Simulation summary

MoF6 on the TiN(111) surface with a full monolayer of O substituting for the next N layer, not dissociated, surface concentration 1.08E14 cm-2; r2SCAN+rVV10 (remark: an idealized termination; a bond of the surface opens); length of the shortest adsorbate-to-surface Mo-Ti bond 2.52 Å; length of the shortest adsorbate-to-surface F-Ti bond 2.03 Å; largest change in molybdenum-fluorine bond length on adsorption 0.197 Å